Computed values

crystal	symmetry	case	method	remark	result
BaHgAsH	P4/nmm	-	PBEsol	without LO-TO splitting	ω_max(Γ) 774 cm^-1
TaCuAl	P4/nmm	-	BLYP	doubtful: it includes the strain energy of another functional's geometry	formation energy -0.07 eV atom⁻¹
Al3GaSb2Bi2	Fmm2	-1% uniaxial strain along [010]	PET-OMat-S (machine-learned potential)	-	volume per atom 31.7 Å3/atom
HfZrB4	Immm	-	BEEF-vdW	-	formation energy -1.02 eV atom⁻¹